r2SCAN+rVV10 gives a (100)-oriented surface of FeTe<sub>2</sub> (iron ditelluride) [No. 12] a workfunction of 5.31 eV.
r2SCAN predicts that Sr<sub>2</sub>AlSbO<sub>5</sub> [No. 139] has a computed band gap of 2.30 eV.
r2SCAN gives ordered Mg<sub>0.6</sub>Cd<sub>0.4</sub>O [No. 166] a ρ of 5.81 g/cm³, an energy relative to competing phases of 57 meV per atom and a crystal binding energy relative to isolated atoms of 4.38 eV/atom.
PBEsol gives rock-salt titanium mononitride [No. 225] a rigidity modulus of 202 GPa and an E of 497 GPa. Measurements on it find a shear modulus of 192 GPa (cubic) and a Young's modulus of 350 GPa.